First-principles data

β-Si3N4 in P63/m, interstitial N, charge -3 by DFT-r2SCAN -> QTAIM charge of a single N atom 0.0 Å away from the defect centre -2.31 e, mean Bader charge per atom for 3 Si atoms lying 1.7 Å from the defect center 3.07 e, mean Bader charge per atom for 2 N atoms lying 2.5 Å from the defect center -2.31 e, QTAIM charge of a single N atom 2.6 Å away from the defect centre -2.31 e, mean Bader charge per atom for 6 N atoms lying 2.8 Å from the defect center -2.32 e, mean Bader charge per atom for 3 Si atoms lying 3.2 Å from the defect center 3.08 e